| formula | space group | system | functional | remark | result | lab value |
|---|---|---|---|---|---|---|
| Sr2PtHg | R3m | - | DFT-HSE06 | - | volume 36.8 Å3/atom | - |
| SrSi4O9 | P-6c2 | on the lattice of BaSi4O9 | GW (G0W0@PBEsol) | - | computed energy band gap 6.64 eV | - |
| GaInPu2 | P4/mmm | - | PBEsol+SOC | - | density of states within about 0.4 eV of the Fermi energy 1.973 states/eV per atom; highest spin magnetic moment among all atomic sites 4.964 μ_B; largest magnitude of the atomic orbital moment μL 1.890 μ_B | - |
| Nb5CuAl4 | P4/mmm | - | BEEF-vdW | - | density of states within about 0.2 eV of the Fermi energy 0.619 states/eV per atom | - |
| SbGaSeTe2 | R3m | - | r2SCAN+rVV10 | - | E_f -0.24 eV per atom | - |
| GaAl3Ba2Se8 | Pm | - | DFT-PBEsol | - | E_f -1.23 eV per atom | - |
| SiO2 | P6322 | -3% uniaxial strain along [1-100] | TM | doubtful: the cells may differ in a second way, such as a distortion that only some of them made, so their differences needn't come from the stated change | effective mass of electrons 0.57 m0 | SiO2 (amorphous): electron mass 0.5 m_e (film, tunnelling effective mass, thermally grown thin oxide, Fowler-Nordheim tunnelling) |
| TiHgCu2S4 | I-42m | +2.25% uniaxial strain along [100], other dimensions held | DFT-HSE06 | - | computed Eg (direct) 1.446 eV; hole effective mass (harmonic mean over directions) 0.738 m0; energy difference ΔE with respect to the unstrained lattice 1.831 meV/atom; axial stress under uniaxial loading (tensile positive) 1.941 GPa | - |
| BeZn3TeS3 | Amm2 | - | DFT-r2SCAN | - | hole effective mass (harmonic mean over directions) 0.360 m0; median ħω of optical transitions 6.353 eV | - |
| ZnSiN2 | R-3m | - | DFT-PBEsol | - | density of states within about 0.2 eV of the Fermi energy 0.191 states/eV per atom; mean Fermi speed 2.500 10⁵ m/s | - |
| GaAlMn2N | P4/mmm | on the lattice of Mn2RuGaN | DFT (LDA) | - | net spin moment 0.44 μ_B/atom | - |
| InPd5Zr | P4/mmm | - | DFT-HSE06 | - | bulk modulus B0 142 GPa | - |